First-principles data

At the r²SCAN+U level, FeVO<sub>3</sub>(OH) in Cc shows a volume of 9.1 Å³/atom. At the r²SCAN, harmonic level, Sb<sub>2</sub>S<sub>3</sub> in I-43d shows a lowest optical phonon at Γ (negative if imaginary) by r2SCAN of 9 cm⁻¹, a highest phonon at Γ without the LO shift by r2SCAN of 352 cm⁻¹, a lowest phonon among the waves that double the cell (negative if imaginary) by r2SCAN of 13 cm⁻¹, a most imaginary phonon (negative, or 0 if there is none) by r2SCAN of 0 cm⁻¹, a top of the phonon spectrum by r2SCAN of 360 cm⁻¹ and a mean phonon frequency by r2SCAN of 170 cm⁻¹. According to r²SCAN+rVV10, CsCoS<sub>2</sub> in Immm has a formation energy of -0.86 eV/atom. According to DFT (r2SCAN), BaCdH<sub>4</sub> in P2<sub>1</sub>/c has a density of 4.86 g/cm³ and a cohesive energy of 2.30 eV/atom. At the r²SCAN+U+rVV10 level, K<sub>2</sub>VBr<sub>4</sub>F<sub>2</sub> in I4/mmm shows a net magnetic moment of 0.00 μB/atom. At the hybrid DFT (HSE06) level, TlTaO<sub>4</sub> in I4<sub>1</sub>/a shows a volume of 12.2 Å³/atom. At the r²SCAN+rVV10 level, CsAu<sub>4</sub>Sb<sub>2</sub> in R-3m shows a net magnetic moment of 0.00 μB/atom. According to r²SCAN+rVV10, Rb<sub>2</sub>PtSe<sub>2</sub> in Cmc2<sub>1</sub> has a density of 5.86 g/cm³ and a cohesive energy of 3.67 eV/atom. At the r²SCAN+U level, Lu<sub>2</sub>MnCrO<sub>7</sub> in C2 shows a net magnetic moment of 0.45 μB/atom. At the DFT (r2SCAN) level, BaMnS4 in I-42d shows a largest atomic moment of 4.01 μB, a magnetisation of 0.00 T and a lead of parallel spins over the best other order of -44 meV per magnetic atom. According to HSEsol, defect chalcopyrite CdGa<sub>2</sub>S<sub>4</sub> has a net magnetic moment of 0.00 μB/atom. At the hybrid DFT (HSE06) level, AgBiTeBr2 in Cmcm shows a computed band gap of 1.66 eV. At the DFT (r2SCAN) level, ZnMnPt2O6 in Cmmm shows a computed band gap of 0.00 eV. At the DFT (PBE) level, Co2Se3S15 in R3 shows a density of 2.51 g/cm³, an energy above competing phases of 43 meV/atom and a cohesive energy of 3.26 eV/atom. According to DFT (PBE), CuMnS<sub>2</sub> in Pna2<sub>1</sub> has a volume of 18.9 Å³/atom. At the r²SCAN+U level, CoVF<sub>8</sub> in C2/c shows a volume of 14.8 Å³/atom.